Calculations on the reaction N-Ti(NH2)(NMe2)2* + NH3 → N-Ti(NH2)2(NMe2)* + HNMe2 (co-reactant's ligand exchange; following N-H* + Ti(NMe2)4 → N-Ti(NMe2)3* + HNMe2 and then N-Ti(NMe2)3* + NH3 → N-Ti(NH2)(NMe2)2* + HNMe2; the grafted Ti is bonded to one NH of the surface) on β-Si3N4(0001) with 6.0 NH2 and 6.0 NH per nm² (1.50 nm² cell) with r²SCAN+rVV10 (remark: charges from the smooth valence density) yield a Bader charge of the reacting Ti atom at the transition state of 2.13 e and a Bader charge of the reacting H atom at the transition state of 0.50 e.
Calculations on an In atom (bonded to 6 O; 3.64 Å from the defect) at an O vacancy holding two H (charge +2; as one H on metal and a hydroxyl; the missing O was bonded to 2 In and 2 Zn; nearest metals Zn at 1.9 Å, In at 2.1 Å, Zn at 2.6 Å, In at 3.0 Å and In at 3.6 Å) in amorphous indium zinc oxide with an atomic In:Zn ratio of 1:1 with HSE06 on r²SCAN geometries (remark: such values missed their lab check, which had only other elements; a learned potential made the glass) yield a quadrupole coupling C_Q of ¹¹⁵In of 70 MHz.
Calculations on a defect pair of a zinc-on-aluminum substitution and a fluorine-on-oxygen substitution in α-Al2O3 (R-3c, no. 167) (in its lowest form at each charge) with HSE06 (remark: not checked against measurements) yield a transition level above valence band (+1/0) of 0.56 eV, a pressure coefficient of the transition level's height above the valence band (+1/0) of -7 meV/GPa and a pressure coefficient of the transition level's depth below the conduction band (+1/0) of 58 meV/GPa.
With HSE06 on r²SCAN geometries, we obtain for Pt on Ge's site at the 90° Shockley partial in Ge (Fd-3m, no. 227) (Burgers vector 1/6⟨112⟩, line along ⟨110⟩, glide plane (111), core structure: glide set, with the double-period reconstruction, one defect per 16.1 Å of line) (remark: the same calculation in r2SCAN missed its lab check in Si; an electronic state is unsure) a binding energy to the dislocation (positive if they attract, Fermi level at mid-gap, charge -2 at the core and 0 in the bulk) of 1.11 eV, a binding energy to the dislocation (positive if they attract, charge 0) of 0.99 eV and a binding energy to the dislocation (positive if they attract, charge -1) of 1.13 eV.
With PBEsol ΔSCF on r²SCAN+rVV10 geometries, we obtain for an N atom (in C8H24N4Ta; bonded to 2 C and Ta; accepting an H bond from O; one of 4 alike) of the adsorbed product of the step O-H* + Ta(NMe2)5 → O-Ta(NMe2)4* + HNMe2 on amorphous Ta2O5 surface at a coverage of 4.7 OH per nm² (coverage 0.79 per nm²) (remark: not checked against measurements; one small patch, and a learned potential made the glass; the surface is metastable, as it has a lower form; the product may have lower forms) a core-level N 1s binding-energy shift (relative to N bonded to 2 C and Ta in gaseous Ta(NMe2)5, a mean over 5 such atoms) of -0.61 eV.
Calculations on C on Sb's site in Al4Sb3As (P-43m) (an ordered alloy, with the pure elements as reservoirs) with r²SCAN+rVV10 with HSE06 band edges (remark: not checked against measurements) yield a formation energy with Fermi level in mid gap of 1.58 eV and a most stable charge with Fermi level in mid gap of -1 e.
With r²SCAN + a Boltzmann size-effect model, we obtain for AlLuSi (Cmcm, no. 63) ((011) top surface, current along [100], single crystal with fully diffuse surfaces) (remark: not checked against measurements; its bulk resistivity comes from a calculation that missed its lab check) a square-wire resistivity at 295 K (5 nm wide) of 30.5 μΩ cm, a square-wire resistivity at 295 K (10 nm wide) of 20.7 μΩ cm and a square-wire resistivity at 295 K (20 nm wide) of 15.5 μΩ cm.
With r²SCAN+rVV10, we obtain for the etch step *Cu + *OH + HBr(g) → *Cu-Br + H2O(g) (HBr turning OH into H2O; once the site has reacted with 1 HBr) on adsorbate-free Cu2O(111) (1.24 nm² cell) (remark: the saddle covers only a later part of the step; the surface is metastable, as it has a lower form; so low a frequency is only rough) a lower bound on the transition state's imaginary frequency of 69 cm-1.
Calculations on a silver-on-magnesium substitution in ordered Mg0.75Cd0.25Te (P-43m, no. 215) (an ordered alloy) with r²SCAN+rVV10 (remark: this charge state isn't settled) yield a distance from the Ag atom to its nearest neighbour, Te (charge +1) of 2.74 Å and a displacement of the Ag atom from the lattice site (charge +1) of 0.09 Å.
Calculations on a Ga atom (bonded to 3 N at 1.99 to 2.00 Å; 0.0 Å from the defect's centre; 0.7 Å into the GaN from the interface at the Ga face (0001) of GaN) at a Ga dangling bond (backed by three N) (charge 0; spin moment 1 μB; 0.7 Å into the GaN from the interface at the Ga face (0001) of GaN) in a stack of HfO2-covered GaN(0001) with PBEsol ΔSCF on HSE06 geometries (remark: atoms' shifts narrowly missed their lab check; one small model of the interface; the mean of any spin-split line) yield a core-level Ga 2p binding-energy shift (relative to the mean line inside the GaN without the defect) of -0.20 eV.
With r²SCAN+rVV10, we obtain for a lone Si atom on a single substrate-free layer of pristine 2D h-BN (remark: bonds of the sheet break open; the atom probably desorbs more easily than it passes; assumes that the spin changes freely) a zero-point correction to the barrier to pass through the sheet from where it lands of 0.05 eV.
Calculations on wurtzite-structure AlN containing 12.5 at.% strontium and 12.5 at.% germanium relative to total cations (stress-free, one quasi-random Al36Sr6Ge6N48 cell, lowest unconstrained path found for polarization reversal in 48 formula units) with HSE06 on r²SCAN+rVV10 geometries (remark: not checked against measurements) yield a switching barrier of 64.3 meV per formula unit.
With HSE06, we obtain for an yttrium-on-titanium substitution in rutile (TiO2) (charge 0, spin 1/2, about C1 symmetry, nucleus: O with 3 Ti at 1.94 to 2.00 Å, 2.76 Å from the atom with the most spin) a principal ¹⁷O hyperfine value (smallest in size) of -1.20 MHz, a principal ¹⁷O hyperfine value (middle in size) of -1.42 MHz, a principal ¹⁷O hyperfine value (largest in size) of -12.7 MHz and a core-polarization part of the isotropic ¹⁷O hyperfine coupling of 3.00 MHz.
With r²SCAN+rVV10, we obtain for the clean rutile GeO2(110) surface after O → 2 Cl exchange at 3.7 O sites per nm² (1.07 nm² cell) (remark: sensitive to the slab's thickness) a highest occupied level of the slab's upper half (relative to vacuum) of -7.65 eV and a lowest unoccupied level of the slab's upper half (relative to vacuum) of -5.17 eV.
Calculations on a 3-layer stack of BN in Ab Bc Cb stacking (sites lettered from the bottom, anions in capitals) with optB86b-vdW (remark: not checked against measurements; this method probably binds layers somewhat too strongly) yield an interlayer binding energy (per interface) of 24.86 meV/Å².
Calculations on the band of the skeletal bend at N bonded to two C and Hf (mixed with the skeletal bend at Hf bonded to five N; 3 modes per cell) at the reacting site after the step N-H* + Hf(NEtMe)4 → N-Hf(NEtMe)3* + HNEtMe on silicon (100)-(2×1) surface with one NH2 group and one hydrogen atom per dimer and the groups lined up on one side of the row (1.2 nm² cell) with PBEsol (remark: the product may have lower forms) yield a harmonic wavenumber (intensity-weighted mean) of 412 cm-1.